| Crystal | Theory | Remark | Result | observed |
|---|---|---|---|---|
| Ti2N(110) with a TiAl(101) overlayer | r²SCAN+rVV10 | - | interface separation energy 3.04 J m-2; W_adh (upper limit 2 × metal surface energy) 3.04 J m-2; equilibrium wetting angle θeq 61.1 °; interfacial distance 1.85 Å | - |
| thortveitite-type In2Si2O7(110)/cubic Si(111) stack | r²SCAN+rVV10 | - | work of separation per unit area 2.34 J m-2; smallest cross-interface atomic separation 1.69 Å; interface dipole (ID) -0.412 eV | - |
| rhombohedral Ti8C5(01-12)/cubic TiC(100) stack | r²SCAN+rVV10 | - | work of separation per unit area 4.64 J m-2; smallest cross-interface atomic separation 2.04 Å; contact potential difference -0.560 eV | - |
| Pm-3m ScRh3(110) on R-3m Sb(0001) | r²SCAN+rVV10 | - | work of separation per unit area 2.78 J m-2; smallest cross-interface atomic separation 2.53 Å; contact potential difference 0.180 eV | - |
| hexagonal NiAs(10-10)/fcc Cu(110) stack | r²SCAN+rVV10 | - | work of separation per unit area 2.51 J m-2; smallest cross-interface atomic separation 2.46 Å; contact potential difference 0.547 eV | - |
| hexagonal Ti2AlC(0001)/orthorhombic Sb2S3(100) stack | r²SCAN+rVV10 | this method failed a lab check: work of separation | work of separation per unit area 3.71 J m-2 | - |
| fcc Al(111)/rhombohedral GaF3(10-14) stack, coincidence cell 2 | r²SCAN+rVV10 | this method failed a lab check: work of separation | work of separation per unit area 1.14 J m-2 | - |
| Pnma BeAl2O4(010) on Fm-3m LiI(110), fit 2 | r²SCAN+rVV10 | - | work of separation per unit area 0.777 J m-2; smallest cross-interface atomic separation 1.80 Å; interface dipole (ID) -0.260 eV | - |
| orthorhombic Sr2Si(001)/trigonal CaZn2As2(10-11) stack | r²SCAN+rVV10 | - | work of separation per unit area 0.915 J m-2; smallest cross-interface atomic separation 2.28 Å; interface dipole (ID) -0.868 eV | - |
| Ru(0001) on TaN-ended TaN(0001) (ε-TaN structure) | r²SCAN+rVV10 | - | interface separation energy 3.08 J m-2; W_adh (upper limit 2 × metal surface energy) 3.08 J m-2; equilibrium wetting angle θeq 92.8 °; interfacial distance 2.01 Å | - |
| Au(001) on TiO2(101) (rutile structure) | r²SCAN+rVV10 | this method failed a lab check: a work of adhesion's change between two substrates | interface separation energy 0.740 J m-2; W_adh (upper limit 2 × metal surface energy) 0.737 J m-2; equilibrium wetting angle θeq 118 ° | Au on TiO2: work of adhesion = 0.71 J/m² ((110) face, solid metal particles, ultrahigh vacuum, HRSEM particle shape) |
| P63/mcm Hf5Si3(10-10) on Fm-3m Cu(110), fit 2 | r²SCAN+rVV10 | - | work of separation per unit area 3.63 J m-2; smallest cross-interface atomic separation 2.45 Å; contact potential difference -0.428 eV | - |